DFT results

GdAu2ZnAl (Cmme); PBE+U; E<sub>f</sub> -0.60 eV per atom
LiP<sub>2</sub>VS<sub>6</sub> (P2/c); LDA (remark: not the ground state; doubtful: it includes the strain energy of another functional's geometry); E<sub>f</sub> -0.83 eV per atom
AlGaPd<sub>2</sub>Co<sub>2</sub>Re<sub>2</sub> (P-4m2); HSE06 (remark: doubtful); E<sub>f</sub> -0.04 eV per atom
BaPdSb (P63/mmc); r2SCAN; E<sub>f</sub> -1.03 eV per atom
Bi<sub>4</sub>Hg<sub>3</sub>La<sub>3</sub> (I-43d); r2SCAN; E<sub>f</sub> -0.62 eV per atom
SiSeS (P4/mbm); LDA (remark: doubtful: it includes the strain energy of another functional's geometry); E<sub>f</sub> 0.11 eV per atom
SnAlLiSc (Pmmm); r2SCAN; E<sub>f</sub> -0.48 eV per atom
Nb<sub>5</sub>TaC<sub>3</sub>Te<sub>6</sub> (Cm); BEEF-vdW; E<sub>f</sub> -0.51 eV per atom